DFT results

Calculations on Co3Ag3Sb4 (space group P1, #1) with r2SCAN+rVV10 yield a net moment of 0.00 μB/atom.
With r2SCAN, we obtain for Ba11Ir3O18(O2)2 (space group C222_1, #20) a net moment of 0.00 μB/atom.
With r2SCAN+U+rVV10, we obtain for NiFe2Cl6 (space group Pnnm, #58) a net moment of 0.00 μB/atom.
Calculations on CuZnV2O6 (space group C2, #5) with r2SCAN+U (remark: the magnetic order is undecided) yield a net moment of 0.10 μB/atom.
With r2SCAN+D4, we obtain for scandium oxybromide (space group P2_13, #198) a net moment of 0.00 μB/atom.
Calculations on MgZn3S4 (space group P-43m) with r2SCAN yield a net moment of 0.00 μB/atom.
With r2SCAN+rVV10, we obtain for rhodium diselenide (space group Fd-3m, #227) a net moment of 0.00 μB/atom.
Calculations on MgNiH2 (space group P4/mmm, #123) with r2SCAN yield a net moment of 0.00 μB/atom.
Calculations on Ba3Zr2O6 (space group I4/mmm) with r2SCAN yield a net moment of 0.00 μB/atom.
Calculations on La4AsO2 (space group P3m1) with r2SCAN+rVV10 (remark: the magnetic order is undecided) yield a net moment of 0.14 μB/atom.
With r2SCAN+U, we obtain for La4Cu3WO12 (space group P6_3/mmc, #194) (remark: the magnetic order is undecided) a net moment of 0.05 μB/atom.
With r2SCAN, we obtain for AgFe3S5 (space group P2_1, #4) a net moment of 0.00 μB/atom.
With r2SCAN+U, we obtain for FeIn2AlO6 (space group P-6m2, #187) (remark: the magnetic order is undecided) a net moment of 0.17 μB/atom.
Calculations on LiMnPt (space group P4/mmm) with r2SCAN yield a net moment of 0.00 μB/atom.
Calculations on BaPdSc2O6 (space group P2_1/c, #14) with r2SCAN yield a net moment of 0.00 μB/atom.
Calculations on HfAlC (space group P-3, #147) with r2SCAN yield a net moment of 0.00 μB/atom.